a single V adatom on Pt(111); PBEsol (remark: the same calculation in r2SCAN+rVV10 missed its lab check on barriers; functionals disagree on its spin); Ea for hopping along the fast-diffusion direction: 0.401 eV
single Co adatom on clean NiAl(110); rev-vdW-DF2 (remark: the same calculation in r2SCAN+rVV10 missed its lab check on barriers); Ea for hopping along the fast-diffusion direction: 0.484 eV
Bi/Mo(211) (single adatom); r2SCAN+rVV10 (remark: this method missed its lab check on barriers; the slab's magnetism may be an artefact); Ea for hopping along the fast-diffusion direction: 0.440 eV; ΔE_hop, second easiest direction: 1.453 eV; Ea (exchange mechanism, adatom with surface atom): 1.749 eV
single Co adatom on Ta(110) with 0.25 ML Ru substituted into the top layer; PBEsol (remark: not checked against measurements; the added element's arrangement is assumed); Ea for hopping along the fast-diffusion direction: 0.726 eV
lone Ag atom adsorbed on Rh(111) with both in-plane lattice constants expanded by 3%; PBEsol (remark: not checked against measurements); Ea for hopping along the fast-diffusion direction: 0.100 eV
single Cl atom adsorbed on bare Si(100) in the p(2×2) asymmetric-dimer reconstruction; PBEsol (remark: the same calculation in r2SCAN+rVV10 missed its lab check on barriers); Ea for hopping along the fast-diffusion direction: 1.169 eV; ΔE_hop, second easiest direction: 1.236 eV
a single Ru adatom on Ru(0001) with a quarter monolayer of Cl; r2SCAN+rVV10 (remark: not checked against measurements; the search for paths was incomplete; a lower route may have been missed; the adatom is metastable, as it's lower once it enters or rearranges the surface; it may sink or react before it hops; the slab's magnetism may be an artefact; the added element's arrangement is assumed); Ea for hopping along the fast-diffusion direction: 0.510 eV
single Ta adatom on clean TaC(100); r2SCAN+rVV10 (remark: this method missed its lab check on barriers); Ea for hopping along the fast-diffusion direction: 0.335 eV
B/W(100) (single adatom); r2SCAN+rVV10 (remark: this method missed its lab check on barriers; the slab's magnetism may be an artefact); Ea for hopping along the fast-diffusion direction: 2.223 eV; ΔE_hop, second easiest direction: 2.256 eV
single adatom of Na on a one-layer-thick WSe2 sheet; HSE06//r2SCAN+rVV10 (remark: the same calculation in r2SCAN+rVV10 missed its lab check on barriers); Ea for hopping along the fast-diffusion direction: 0.061 eV
single As adatom on clean GaAs(110); r2SCAN+rVV10 (remark: this method missed its lab check on barriers; the search for paths was incomplete; a lower route may have been missed); Ea for hopping along the fast-diffusion direction: 1.049 eV; ΔE_hop, second easiest direction: 1.157 eV
single adatom of Ga on a one-layer-thick MoTe2 sheet; r2SCAN+rVV10 (remark: this method missed its lab check on barriers); Ea for hopping along the fast-diffusion direction: 0.253 eV